GaRh (Pm-3m, #221), cell parameters taken from CoGa by optB86b-vdW → density of states within about 0.2 eV of the Fermi energy 0.324 states/eV per atom, mean carrier speed at the Fermi energy 5.625 10⁵ m/s, Drude plasma energy ħω_p averaged over directions 5.816 eV, direction-averaged ρλ 12.87 10⁻¹⁶ Ω m²
CoCu3 (Pmmm, #47) by PBEsol+SOC → density of states within about 0.2 eV of the Fermi energy 0.831 states/eV per atom, maximum local spin moment 1.442 μB, magnitude of the largest atomic orbital magnetic moment 0.089 μB
InGaZnSc (Pmmm, #47) by WC+SOC → density of states within about 0.2 eV of the Fermi energy 0.323 states/eV per atom, mean carrier speed at the Fermi energy 7.681 10⁵ m/s
Cu4RhSc (F-43m, #216), cell parameters taken from TiRhCu4 by LDA → density of states within about 0.2 eV of the Fermi energy 0.634 states/eV per atom
TaGe (P3m1) by r2SCAN (remark: doubtful: it relaxed to a cell whose proportions differ from the given one's by over 8%) → density of states within about 0.2 eV of the Fermi energy 0.553 states/eV per atom
BaSrCu2Zn2 (P-3m1) by r2SCAN (remark: doubtful) → density of states within about 0.2 eV of the Fermi energy 0.577 states/eV per atom
SnCu2O3 (Imm2, #44) by r2SCAN → density of states within about 0.2 eV of the Fermi energy 0.181 states/eV per atom
SbO2At (Cmcm, #63), under biaxial strain of +2% in the (001) plane by optB86b-vdW → density of states within about 0.2 eV of the Fermi energy 0.433 states/eV per atom
Rh2MoMg (P4/mmm, #123) by r2SCAN → density of states within about 0.2 eV of the Fermi energy 0.669 states/eV per atom, Drude plasma energy ħω_p averaged over directions 6.425 eV, in-plane Drude plasma frequency 6.279 eV, Drude plasma frequency for light polarized along c 6.708 eV, direction-averaged ρλ 7.469 10⁻¹⁶ Ω m², ab-plane ρ × λ 7.767 10⁻¹⁶ Ω m²
PdAuTiMg (F-43m, #216) by TM → density of states within about 0.2 eV of the Fermi energy 0.816 states/eV per atom, mean carrier speed at the Fermi energy 3.804 10⁵ m/s
CuZr2Ge (P4/mmm, #123) by r²SCAN+SOC → density of states within about 0.2 eV of the Fermi energy 0.711 states/eV per atom
Hf3Si2 (P4/mbm, #127), under biaxial strain of -1% in the (001) plane by PBEsol → density of states within about 0.2 eV of the Fermi energy 0.703 states/eV per atom, strain energy per atom 2.607 meV atom⁻¹, avg. in-plane stress (+ = tension) -2.598 GPa
Pd2MgCaSi2 (P-3m1, #164), cell parameters taken from CaMgPd2Ga2 by HSE06 → density of states within about 0.2 eV of the Fermi energy 0.359 states/eV per atom
MoPt2-type Pt2V (Immm, #71), under biaxial strain of -2.25% in the (010) plane, other dimensions fixed by SG4 → density of states within about 0.2 eV of the Fermi energy 0.623 states/eV per atom, mean carrier speed at the Fermi energy 5.103 10⁵ m/s, strain energy per atom 30.21 meV atom⁻¹, avg. in-plane stress (+ = tension) -15.84 GPa
Ag3Al (R-3m) by HSE06 (remark: doubtful) → density of states within about 0.2 eV of the Fermi energy 0.251 states/eV per atom, mean carrier speed at the Fermi energy 9.926 10⁵ m/s
PtNi2Al (I-4m2) by AM05 → density of states within about 0.2 eV of the Fermi energy 1.214 states/eV per atom, mean carrier speed at the Fermi energy 2.127 10⁵ m/s, spin polarization near E_F -16.07 %, maximum local spin moment 0.114 μB
AuNi2ZnN (P4/mmm, #123) by r²SCAN+rVV10 → density of states within about 0.2 eV of the Fermi energy 0.518 states/eV per atom
AlPt2Mo4Nb (P-4m2, #115) by vdW-DF-cx → density of states within about 0.2 eV of the Fermi energy 0.830 states/eV per atom
Sr2AgIn3 (Cm) by HSE06 → density of states within about 0.2 eV of the Fermi energy 0.404 states/eV per atom
B19 PtTi (Pmma, #51), [100]–[010] shear strain: +2.25% by r2SCAN → density of states within about 0.2 eV of the Fermi energy 0.867 states/eV per atom, mean carrier speed at the Fermi energy 3.670 10⁵ m/s, strain energy per atom 1.774 meV atom⁻¹, τ 1.612 GPa
IrLaSb (P6_3/mmc, #194) by optB88-vdW → density of states within about 0.2 eV of the Fermi energy 1.003 states/eV per atom
CuY2Mg (P4mm, #99), cell parameters taken from MgY2Ag by N12 → density of states within about 0.2 eV of the Fermi energy 1.319 states/eV per atom, mean carrier speed at the Fermi energy 2.753 10⁵ m/s, maximum local spin moment 0.000 μB
Al3Sc2La (P4/mmm, #123) by LDA (VWN) → density of states within about 0.2 eV of the Fermi energy 0.542 states/eV per atom
Ga3SbNAs3 (Amm2, #38) by LDA → density of states within about 0.2 eV of the Fermi energy 0.351 states/eV per atom